Calculated properties

Crystal & Space group & Method & States at the Fermi level [per eV per atom] \\
\hline
hafnium tantalum iron boride (Hf2TaFe5B2) & P4/mbm & r2SCAN & 0.17 \\
platinum titanium telluride (PtTi3Te6) & R-3 & r2SCAN & 0.49 \\
Sc2CuAg intermetallic & Fm-3m & r2SCAN & 0.64 \\
La8GaAl2 intermetallic & C2/m & r2SCAN & 0.94 \\
niobium carbide (Nb10C7) & C2/m & r2SCAN & 0.34 \\
AcNiZn & P-6m2 & r2SCAN & 0.58 \\
silver nickel fluoride (AgNiF4) & Cmmm & r²SCAN+U & 0.18 \\
LaGeSi & Immm & r2SCAN & 0.47 \\
Y2MgCo2 intermetallic & P4/mbm & r2SCAN & 0.65 \\
Ca3Pd2Al9 intermetallic & Immm & r2SCAN & 0.32 \\
lanthanum chromium aluminum germanide (La3CrAl3Ge2) & P-62m & r2SCAN & 0.22 \\
Nb6PdAu intermetallic & Pm-3 & r2SCAN & 1.39 \\